DFT results

1. Mg3ZnO4 (space group I4/mmm), share: 41.5: HSE06's form, relaxed hole self-trapping energy EST from hybrid-DFT relaxation 0.00 eV, depth of the STH level after hybrid-functional relaxation 0.00 eV
2. rutile germanium(IV) oxide (space group P42/mnm), share: 33.5: HSE06's form, relaxed hole self-trapping energy EST from hybrid-DFT relaxation 0.05 eV, depth of the STH level after hybrid-functional relaxation 1.53 eV